Q: What does r2SCAN meta-GGA give for an O atom (bonded to 3 In; 3.72 Å from the defect) at an O vacancy with one H 3.4 Å away (charge -1; as H on metal; the missing O was bonded to 2 In, 1 Ga and 1 Zn; the metals nearest to the vacant site are In at 1.9 Å, In at 1.9 Å, In at 2.5 Å, Zn at 2.5 Å and Ga at 3.3 Å) in amorphous 3:1:1 indium-gallium-zinc oxide (remark: such values missed their lab check; a learned potential made the glass; metals trap two of the electrons, and in HSE06 such forms are almost never as stable as charge +1)?
A: The quadrupole coupling C_Q of ¹⁷O is 5.06 MHz and the field-gradient asymmetry η is 0.28.